Simulation summary

Formula & Case & Method & Remark & Result \\
\hline
PtSe2 under SnSSe (S-Sn-Se from the bottom), AbC CaB-stacked bilayer & stacking sequence read from the bottom up, capital letters denote anions, lattice-matched by strain & HSE06-D3(BJ) on r²SCAN+rVV10 geometries & not checked against measurements; sensitive to the layer spacing, which this method didn't relax & relative energy with respect to AbC AbC stacking 164.52 meV per unit cell \\
PtSSe (S-Pt-Se from the bottom) on PtS2 bilayer with the top layer displaced halfway from the AbC AbC toward the AbC BcA stacking & stacking sequence read from the bottom up, capital letters denote anions, lattice-matched by strain & optB86b-vdW & not checked against measurements; sensitive to the choice of valence shells & relative energy with respect to AbC AbC stacking 64.90 meV per unit cell; vertical distance between the nearest atomic planes of adjacent layers 2.943 Å \\
a bilayer of HfSSe (Se-Hf-S from the bottom) on HfS2 midway between AbC AbC and AbC BcA stacking & sites lettered from the bottom, anions in capitals, strained to a common lattice & optB86b-vdW & not checked against measurements; sensitive to the choice of valence shells & relative energy with respect to AbC AbC stacking 26.52 meV per unit cell; vertical distance between the nearest atomic planes of adjacent layers 3.162 Å \\